Calculated properties

| Compound | Space group | Case | Theory | Remark | Result |
|---|---|---|---|---|---|
| the gas-phase protolysis In(OH)2Cl + H2O → In(OH)3 + HCl | - | - | ωB97M-V//ωB97X-D3(BJ) | - | reaction enthalpy at 298 K 83.6 kJ/mol; Gibbs energy of reaction at 100 °C and 1 bar 86.4 kJ/mol; Gibbs energy of reaction at 200 °C and 1 bar 86.9 kJ/mol; Gibbs energy of reaction at 300 °C and 1 bar 87.3 kJ/mol; Gibbs energy of reaction at 400 °C and 1 bar 87.6 kJ/mol |
| reaction Co(acac)3* → Co(CH3C(O)CHC(CH2)O)(acac)2* + H* on Si-terminated CoSi2(111) precovered with 2.0 acac per nm² | - | 1.49 nm² cell, acac: acetylacetonate | harmonic transition-state theory on optB88-vdW//rev-vdW-DF2 | the same calculation in rev-vdW-DF2 missed its lab check on clean surfaces' barriers; may be too fast, as any rise to the separated fragments isn't counted | log10 of the forward rate constant in s⁻¹ (200 °C) -0.7; log10 of the forward rate constant in s⁻¹ (300 °C) 1.5; log10 of the forward rate constant in s⁻¹ (400 °C) 3.0; log10 of the reaction probability per collision from the gas (300 °C, if the layer doesn't block it) -6.7 |
| free-standing brookite TiO2(210) slab with 4 cation layers | - | Miller indices referred to a 9.2 × 5.4 × 5.1 Å cell, 4 H2O adsorbed per 73 Å² surface cell on each side | r²SCAN+rVV10 | this method missed its lab check | surface energy (mean of both faces, relative to the crystal and free H2O at 0 K) -0.04 J/m2; energy change from the bare film (per H2O taken up, negative if favorable) -1.302 eV |
| a single Mg adatom at a B step (with a triangular microfacet) of Al(111) | - | - | transition-state theory on RPBE with r²SCAN+rVV10's prefactor | the same calculation in r2SCAN+rVV10 missed its lab check on barriers; only a scale, as the barrier is under 3 kT | rate per path of descending the step by a hop (25 °C) 9.6e+10 s⁻¹; rate per path of descending the step by a hop (100 °C) 1.7e+11 s⁻¹; rate per path of descending the step by a hop (250 °C) 3.4e+11 s⁻¹; rate per path of descending the step by a hop (400 °C) 5e+11 s⁻¹ |
| CHCHCHCC adsorbed on Al/Cu-terminated η2-CuAl(001) (axes b < c < a) | - | - | RPBE//rev-vdW-DF2 | the same calculation in rev-vdW-DF2 missed its lab check; the surface itself rearranges | formation energy (against CH4(g) and H2(g)) 8.49 eV |
| Si | Fd-3m | interstitial Cu at the Frank partial of vacancy type, Burgers vector 1/3⟨111⟩, line along ⟨110⟩, fault plane (111), core structure: 5/7 ring, with every atom fourfold, one defect per 15.4 Å of line | DFT-r2SCAN | - | distance from Cu to its nearest atom (in the bulk, charge +1) 2.42 Å; Löwdin charge of Cu (in the bulk, charge +1) 0.88 e |
| hexagonal gallium nitride | - | As_i, q = +3, defect density 1×10²⁰ cm⁻³, without phonon-carrier scattering, orientational average | r²SCAN + T-matrix and Boltzmann transport | this method missed its lab check on dopants that give free carriers; the defect's scattering is probably a little low | lattice thermal conductivity at 300 K (with only the defect's force-constant change, as if it had no mass) 65.5 W/(m K) |
| regular Si–N bond, near-interface, Si3N4 on Al0.25Ga0.75N polar faces | - | 1.1 Å into the amorphous Si3N4 from interface 2, the N face, (000-1), of Al0.25Ga0.75N against Si3N4, total charge 0, reaction: Si-N + HF → Si-F + H-N | r²SCAN+rVV10 | one path at one site in one model; the bonds that change differ from those named; may include a change elsewhere in the stack; not checked against measurements | forward barrier 3.15 eV; reverse barrier 3.44 eV; reaction energy (final less initial state) -0.29 eV |
| underdense amorphous InGaZnO4 of density 5.24 g/cm³ | - | O atom (of a hydroxyl; neighbours Zn at 2.03 Å (which has 4 O), Zn at 2.08 Å (4 O), Zn at 2.10 Å (4 O); H at 0.966 Å; 0.97 Å from the defect) at interstitial H (charge +1; as a hydroxyl; nearest metals Zn at 2.7 Å, Zn at 2.7 Å, Zn at 2.7 Å, Zn at 3.5 Å and In at 3.8 Å) | LAK with a full core hole on r²SCAN geometries | such values missed their lab check; a learned potential made the glass | shift of the onset of the O K-edge absorption (relative to the same atom without the defect) 2.34 eV; shift of the centroid of the O K-edge absorption (relative to the same atom without the defect) 1.06 eV |
| the gas-phase dissociative ionization e⁻ + TaEtCl4 → TaCl4⁺ + C2H5 + 2 e⁻ | - | - | CCSD(T)//ωB97X-D3(BJ) | not checked against measurements | thermochemical threshold energy at 0 K 9.39 eV |
| Al(CH3)3 adsorbed on Al-terminated γ-TiAl(110) precovered with 3.7 CH3CH(CH3)O per nm² | - | periodic surface cell of 1.37 square nanometres | RPBE//rev-vdW-DF2 | the same calculation in rev-vdW-DF2 missed its lab check on clean surfaces; an adsorbed state may be short-lived; it may split as it lands; the search may have missed a lower arrangement of the layer; it binds differently on the clean surface | change in adsorption energy from the clean surface (positive if weaker) 0.32 eV |
| unmodified NiAl (110) surface | - | ordered monolayer of the carboxylic acid C8H8O2 (R-COOH → RCOO* + ½ H2, R = benzyl), 4.33 × 10¹⁴ molecules/cm², 2 per cell | rev-vdW-DF2 | this kind of calculation missed its lab check; such tilts were far too large | mean tilt of the tails from the surface normal 47 degrees |
| wurtzite aluminum nitride | - | C_N-Zn_Al, charge-state-specific ground-state geometry | DD-r²SCAN | the pair may not be bound; not checked against measurements | lowest principal value of the elastic dipole (positive if it expands the crystal) (charge -2, Fermi level at the valence band top) -2.6 eV; middle principal value of the elastic dipole (positive if it expands the crystal) (charge -2, Fermi level at the valence band top) 20.9 eV; highest principal value of the elastic dipole (positive if it expands the crystal) (charge -2, Fermi level at the valence band top) 20.9 eV |
| reaction H2* → 2 H* on Ni-terminated δ-Ni2Si(100) (axes b < a < c) precovered with 13.4 Si per nm² | - | periodic surface cell of 1.05 square nanometres | rev-vdW-DF2 | this method missed its lab check on clean surfaces' barriers; it binds differently on the clean surface | energy of the transition state less that on the clean surface, both relative to the gas 0.81 eV |
| splitting of Si(OH)3–CH3 (a cluster mimicking low-k organosilica) at the Si–C bond by HF under aqueous conditions | - | 4 additional explicit water molecules, 1 M etchant, associative mechanism | ωB97M-V/C-PCM//B3LYP-D4 | this method missed its lab check | Gibbs energy of the reactant complex relative to the separated reactants (25 °C) 24.3 kJ/mol; Gibbs energy of the first transition state relative to the separated reactants (Si-F forms and 2 H transfers, 25 °C) 77.4 kJ/mol; Gibbs energy of the intermediate relative to the separated reactants (adduct, 25 °C) 27.9 kJ/mol; Gibbs energy of the second transition state relative to the separated reactants (Si-C breaks and 4 H transfers, 25 °C) 172.3 kJ/mol; Gibbs energy of the product complex relative to the separated reactants (25 °C) -91.2 kJ/mol |
| BaZrO3 | Pm-3m | cubic perovskite structure, in tension along [111], other stresses relaxed | DFT-r2SCAN | past the first instability in r2SCAN | transverse strain (perpendicular to the load and to [1-10], at 22.5% tensile strain) -4.7 %; transverse strain (perpendicular to the load and to [1-10], at 25% tensile strain) -5.1 %; transverse strain (perpendicular to the load and to [1-10], at 27.5% tensile strain) -5.4 %; transverse strain (perpendicular to the load and to [1-10], at 30% tensile strain) -5.7 %; transverse strain (perpendicular to the load and to [1-10], at 32.5% tensile strain) -5.9 %; transverse strain (perpendicular to the load and to [1-10], at 35% tensile strain) -6.2 % |
| non-defective Si-N bond near the interface of a nitrided SiO2 layer on Si(110) | - | 0.2 Å into the amorphous SiO2 from interface 1, total charge 0, reaction: Si-N + H2 → Si-H + H-N | r²SCAN+rVV10 + transition-state theory with a kT/h prefactor | one path at one site in one model; may include a change elsewhere in the stack; not checked against measurements | log10 of the zero-point-corrected forward rate per second (at 125 °C) 0.2; log10 of the zero-point-corrected forward rate per second (at 400 °C) 5.6; log10 of the zero-point-corrected reverse rate per second (at 125 °C) -8.5; log10 of the zero-point-corrected reverse rate per second (at 400 °C) 0.5 |
| S at the (11-23)[1-100] symmetric tilt grain boundary in hcp Ru | - | on Ru sites, solute coverage 3.63 atoms/nm² | DFT-r2SCAN | the solute changed the boundary's structure | shortest S-Ru distance 2.22 Å; Bader charge of the S solute -0.57 e; expansion normal to the boundary, relative to the clean one -0.14 Å |
| CH3-precovered (7.9 nm⁻²), Si-terminated TaSi2(10-12) with adsorbed SiH3 | - | periodic surface cell of 1.53 square nanometres | RPBE//rev-vdW-DF2 | the same calculation in rev-vdW-DF2 missed its lab check on clean surfaces; the surface itself rearranges; the layer has a lower arrangement that the search missed | formation energy (against SiH4(g) and H2(g)) 0.31 eV; change in adsorption energy from the clean surface (positive if weaker) 0.68 eV |
| baddeleyite-type hafnium oxide | - | C_O-V_O, first O site 3-coordinate by Hf, mean 2.08 Å, second O site 3-coordinate by Hf, mean 2.08 Å, spin-only moments 1 μB (charge +3) and 0 μB (charge +2), charge +2 in a higher-lying local minimum | HISS | it has rearranged away from the named sites; one charge is never the lowest (negative U); such values missed their lab check | vertical emission energy if radiative (electron capture at charge +3) 1.86 eV; vertical photoionization energy (electron release from charge +2) 4.37 eV |
| reaction Cu(Me-amd)* → Cu* + Me-amd* on Al-terminated θ-CuAl2(001) precovered with 2.2 Me-amd per nm² | - | 1.83 nm² cell, Me-amd: N,N'-dimethylacetamidinate | RPBE//rev-vdW-DF2 | the layer has a lower arrangement that the search missed; the saddle has no imaginary mode on a rigid slab; the surface itself rearranges; any barrier to entering the layer is left out; the top lies below the separated reactants or products | energy of the transition state relative to the gas-phase reactant -2.08 eV |
| surface reaction Al(CH3)3F_ad → Al(CH3)3_ad + F_ad on Al-terminated Al3Ta(110) in the presence of 8.6 coadsorbed C per nm² | - | periodic surface cell of 1.4 square nanometres | optB88-vdW//rev-vdW-DF2 | the same calculation in rev-vdW-DF2 missed its lab check on clean surfaces' barriers; the layer has a lower arrangement that the search missed; the surface itself rearranges; counts from the reactant's rearranged layer; may include a further rebuilding of the surface; the clean surface's value is doubtful; further bonds break past the saddle | energy of the transition state less that on the clean surface, both relative to the gas -0.69 eV |
| lead telluride | Fm-3m, cubic | decohesion between adjacent (111) planes, interlayer spacing 1.89 Å at the cut, Te termination on one face and Pb on the other | DFT-r2SCAN | may depend on the slab's thickness | largest atomic magnetic moment (rigidly separated, far apart) 0.24 μB |
| α-cristobalite SiO2(101) slab with 4.9 single Si–OH groups per square nanometer of surface | - | reaction La-O-H* + ZrCl4 → La-O-ZrCl3* + HCl (next cycle's ligand exchange; following O-H* + LaCp3 → O-La(C5H5)2* + CpH and then O-La(C5H5)2* + H2O → O-La(C5H5)(OH)* + CpH and then O-La(C5H5)(OH)* + H2O → O-La(OH)2* + CpH; the grafted La is bonded to two O and two OH of the surface), computational cell spanning 1.63 nm^2 | r²SCAN+rVV10 | the starting surface has a lower form | length of the new Zr-O bond in the product 1.83 Å |
| zincblende Si0.5Ge0.5 | - | Ta_Si, an ordered alloy, charge -1, spin 1, about Td symmetry, nucleus: Si with 4 Ge at 2.39 to 2.40 Å, 7.87 Å from the atom with the most spin, mean of 12 alike | PBEsol on HSE06 geometries | the isotropic part lacks core polarization | isotropic ²⁹Si hyperfine coupling a -2.67 MHz; axial ²⁹Si hyperfine coupling b (A∥ = a + 2b) 0.09 MHz |
| 4H-silicon carbide | - | complex formed by a chlorine dopant on a carbon site and a vanadium dopant on a silicon site, 4H polytype, charge -1, spin 3/2, on the hexagonal site of C and the hexagonal site of Si, about Cs symmetry, nucleus: C with 4 Si at 1.87 to 1.91 Å, 4.53 Å from the atom with the most spin, mean of 3 alike | DFT-HSE06 | - | isotropic ¹³C hyperfine coupling a 6.13 MHz; axial ¹³C hyperfine coupling b (A∥ = a + 2b) 0.59 MHz; net spin on the atom (in its Voronoi cell) 0.015 electrons; net s spin on the atom (in its PAW sphere) 0.003 electrons; net p spin on the atom (in its PAW sphere) 0.007 electrons |
| gas-phase ligand exchange Ti(CH3)2Cp2 + SiH2Cl2 → Ti(CH3)Cp2Cl + SiH2ClCH3 | - | - | PBE0-D3(BJ)//ωB97X-D3(BJ) | not checked against measurements; part of the path wasn't followed, so the barrier may be higher | activation enthalpy at 298 K (from separated reactants, singlet path) 41.7 kJ/mol |
| bare (111)-oriented iridium surface | - | C atom (bonded to 3 H and C; one of 4 alike) of intact adsorbed SiH2(NEt2)2, 0.63 nm⁻² coverage | PBEsol ΔSCF on r²SCAN+rVV10 geometries | not checked against measurements; at best metastable, as a reacted form is lower | core-level C 1s binding-energy shift (relative to C bonded to 3 H and C in gaseous SiH2(NEt2)2, after adding the adsorbate-free surface's work function) -0.48 eV |
| Nb substituting for one Pd atom in the first layer of the Pd(100) surface | - | - | rev-vdW-DF2 | this method missed its lab check on pure metals | substitution energy (Nb taken from solid Nb, Pd returned to solid Pd) -1.86 eV; segregation energy (from the like site 3.9 Å deep, negative if this site is favored) 1.01 eV |
| substitutional O on the N site at the 180° domain wall lying in the (11-20) plane of wurtzite GaN | - | armchair inversion domain boundary, defect charge state +1, one defect per 114 Å² of wall area, wall kept planar as it moves | HSE06 on r²SCAN+rVV10 geometries | not checked against measurements; uncorrected for its images' field, which can attract the wall | barrier for the wall to step through the defect (easier direction) 2.122 eV; barrier for the wall to step through the defect (harder direction) 2.122 eV; highest overall climb for the wall to pass the defect (easier direction) 2.429 eV; highest overall climb for the wall to pass the defect (harder direction) 2.429 eV |
| gas-phase reaction Pt(C5H7O2)2 + Cl → Pt(CH3C(O)CHC(CH2)O)(C5H7O2) + HCl | - | acac: acetylacetonate | r²SCAN-D4//ωB97X-D3(BJ) | the same calculation in ωB97M-V missed its lab check on transition metals' reaction enthalpies | reaction enthalpy at 298 K -59.5 kJ/mol |
| hydroxylated wurtzite ZnO(0001), with 5.6 bridging OH per nm² | - | surface O atom (bonded to H and Zn, and to Al of the adsorbate; donating an H bond to O; 0.6 Å above the adsorbate-free surface's top heavy atom; one of 2 alike) beside reacted AlCl3 (split into AlCl2 (on O and Zn) and Cl (on Zn)), coverage 0.92 per nm² | r²SCAN on r²SCAN+rVV10 geometries | the slab has an unscreened polarization field; other products may be lower | Bader charge of O (ground state) -1.48 e; Bader charge of O (with the core hole, counting its charge) -0.90 e; range of the initial-state O 1s shifts over the like atoms (highest less lowest) 0.12 eV |